A Ga atom (bonded to 4 O; 2.42 Å from the defect) at interstitial H (charge +1; as a hydroxyl; nearest metals Zn at 2.3 Å, Ga at 2.4 Å, Zn at 2.8 Å, In at 3.0 Å and Ga at 3.1 Å) in amorphous InGaZnO4 was studied in LAK on r²SCAN geometries (remark: such values missed their lab check; a learned potential made the glass; the structure isn't a minimum in HSE06; includes a lasting rearrangement of the glass), where its ⁷¹Ga C_Q equals -2.1 MHz.